First-principles data

Bi2 Cu1 O6 Rh1 (space group P21/c) | r2SCAN | atomic volume: 12 Å^3/atom